Computed values

wurtzite AlN with substitutional Mg on 12.5% of cations, charge-compensated by N vacancies on 4.17% of the N sublattice, no applied stress, one SQS realization with cell contents Al42Mg6N46 by HSE06 → static permittivity perpendicular to c (at fixed strain) 7.93, static permittivity along c (at fixed strain) 9.47
wurtzite AlN with In on 25% of the cation sites, with the dopants confined to every second basal plane, stress-free, Al36In12N48 cell by PBEsol → static permittivity perpendicular to c (at fixed strain) 9.40, static permittivity along c (at fixed strain) 10.43
w-Al0.67Sc0.33N with 12.5% Ge and 4.17% compensating vacancies on the cation sublattice, no applied stress, one SQS realization with cell contents Al24Sc16Ge6N48 by LDA → static permittivity perpendicular to c (at fixed strain) 10.34, static permittivity along c (at fixed strain) 13.91
wurtzite ZnO co-doped with Li (25% of cation sites) and B (25% of cation sites), no applied stress, one SQS realization with cell contents Zn24Li12B12O48 by LDA (remark: not checked against measurements) → static permittivity perpendicular to c (at fixed strain) 8.35, static permittivity along c (at fixed strain) 10.85
wurtzite Al0.67Sc0.33N co-doped with Ca on 4.17% of cation sites and O on 4.17% of anion sites, no applied stress, one SQS realization with cell contents Al30Sc16Ca2N46O2 by PBEsol → static permittivity perpendicular to c (at fixed strain) 10.14, static permittivity along c (at fixed strain) 15.61
wurtzite GaN with Lu on 16.7% of the cation sites, (0001) film at +3% biaxial strain, one quasi-random Ga40Lu8N48 cell by PBEsol (remark: not checked against measurements) → static permittivity perpendicular to c (at fixed strain) 11.63, static permittivity along c (at fixed strain) 13.75
wurtzite AlN with Gd on 8.33% of the cation sites, (0001) film at -2% biaxial strain, one quasi-random Al44Gd4N48 cell by r2SCAN (remark: not checked against measurements) → static permittivity perpendicular to c (at fixed strain) 8.34, static permittivity along c (at fixed strain) 9.92
wurtzite AlN co-doped with Mg (16.7% of cation sites) and Ta (8.33% of cation sites), (0001) film, biaxial strain ε = 0%, one quasi-random cation arrangement in an Al36Mg8Ta4N48 cell by LDA (remark: not checked against measurements) → static permittivity perpendicular to c (at fixed strain) 8.86, static permittivity along c (at fixed strain) 10.90